First-principles data

Q: What does DFT-r2SCAN give for the (010) surface of Ag2H2F5 [Immm] (7.2 Å film)?
A: The mean density of states in a window of roughly ±0.2 eV centred on E$_F$ is 0.569 states/eV per atom.

Task: estimate the DFT-PBEsol result for the (10-10) surface of IrPtTe6 [R-3] (9.4 Å film).
Answer: mean density of states in a window of roughly ±0.2 eV centred on E$_F$ 0.516 states/eV per atom

Q: What does PBEsol+D3 give for the (110) surface of AgZnTe2 [I-42d] (6.6 Å film)?
A: The mean density of states in a window of roughly ±0.2 eV centred on E$_F$ is 1.076 states/eV per atom.

Q: What does SG4 give for the (010) surface of Y3FeAg [P21/m] (5.7 Å film)?
A: The mean density of states in a window of roughly ±0.2 eV centred on E$_F$ is 0.977 states/eV per atom.

Task: estimate the v2-sregTM result for a (100)-oriented surface of BaGa [I4/mmm] (t$_{film}$ = 3.7 Å).
Answer: mean density of states in a window of roughly ±0.2 eV centred on E$_F$ 1.376 states/eV per atom

Task: estimate the DFT-HSE06 result for a (010)-oriented surface of Ca$_3$Pd$_4$Sn$_2$ [C2/m] (t$_{film}$ = 4.5 Å) (remark: doubtful).
Answer: mean density of states in a window of roughly ±0.2 eV centred on E$_F$ 0.308 states/eV per atom

Q: What does rVV10 give for HfPtSe2Te2 [Cm]?
A: The mean density of states in a window of roughly ±0.2 eV centred on E$_F$ is 0.247 states/eV per atom.

Q: What does DFT-PBEsol give for a (100)-oriented surface of inverse trirutile Cr$_2$O$_6$W [P4$_2$/mnm] (t$_{film}$ = 4.6 Å) (remark: not the ground state)?
A: The mean density of states in a window of roughly ±0.2 eV centred on E$_F$ is 0.374 states/eV per atom, the degree of spin polarisation around E$_F$ is 97.18 % and the largest atomic spin magnetic moment is 2.292 μ_B.

Task: estimate the DFT-r2SCAN result for a (110)-oriented surface of GaNiPt [C2/m] (t$_{film}$ = 10.2 Å).
Answer: mean density of states in a window of roughly ±0.2 eV centred on E$_F$ 0.570 states/eV per atom

Q: What does DFT-PBEsol give for a (100) film of AgAl (about 9 Å thick ({110} on the underlying cubic axes), with Sn for the outermost Al) (remark: doubtful)?
A: The mean density of states in a window of roughly ±0.2 eV centred on E$_F$ is 0.324 states/eV per atom.

Task: estimate the DFT-HSE06 result for a (001)-oriented surface of Ag$_2$In [Pnma] (t$_{film}$ = 13.2 Å).
Answer: mean density of states in a window of roughly ±0.2 eV centred on E$_F$ 0.331 states/eV per atom

Q: What does DFT-r2SCAN give for a (010)-oriented surface of Ir$_7$Rh$_3$ [C2/m] (t$_{film}$ = 3.8 Å)?
A: The mean density of states in a window of roughly ±0.2 eV centred on E$_F$ is 1.919 states/eV per atom.

Task: estimate the r2SCAN+rVV10 result for GeY [Pnma].
Answer: mean density of states in a window of roughly ±0.2 eV centred on E$_F$ 0.420 states/eV per atom

Q: What does r2SCAN+rVV10 give for Ba2FeBiO6 [Fm-3m] (remark: not the ground state)?
A: The mean density of states in a window of roughly ±0.2 eV centred on E$_F$ is 0.086 states/eV per atom, the degree of spin polarisation around E$_F$ is 56.34 % and the largest atomic spin magnetic moment is 2.835 μ_B.

Task: estimate the HISS result for a thin film exposing the (110) face of SbTh (thickness ≈ 11 Å, La substituted for the outermost Th).
Answer: mean density of states in a window of roughly ±0.2 eV centred on E$_F$ 0.575 states/eV per atom

Q: What does LDA (VWN) give for a thin film exposing the (010) face of CrMo (film thickness ~11 Å, {110}-oriented with respect to the parent cubic axes, Ta in place of the outermost Cr)?
A: The mean density of states in a window of roughly ±0.2 eV centred on E$_F$ is 0.873 states/eV per atom.